C₄H₅O₂N₃ in P1 was studied in r²SCAN, where its mean screening shift of O 1s equals 2.32 eV. ScO(OH)·H₂O in P2₁ (element: O) was studied in r²SCAN, where its mean screening shift of O 1s equals 2.69 eV. La2O2(SO4) in I-42m (element: O) was studied in r²SCAN, where its mean screening shift of O 1s equals 2.26 eV. stibiotantalite (TaSbO₄) (element: O) was studied in r²SCAN, where its mean screening shift of O 1s equals 1.29 eV. Within r²SCAN, cubic SnWO₄ (element: O) is found to have a mean screening shift of O 1s of 1.40 eV. Within r²SCAN, K1 Nd1 O3 Pd1 in C2/m is found to have a mean screening shift of O 1s of 0.99 eV. C1 K1 O6 Re1 in I4̄ (element: O) was studied in r²SCAN, where its mean screening shift of O 1s equals 2.97 eV. O4 Ta1 Tb1 in P2/c was studied in r²SCAN, where its mean screening shift of O 1s equals 1.60 eV. Within r²SCAN, O3 S1 in P2₁/c is found to have a mean screening shift of O 1s of 2.99 eV. LuO(OH)·H2O in P21 (element: O) was studied in r²SCAN, where its mean screening shift of O 1s equals 2.78 eV.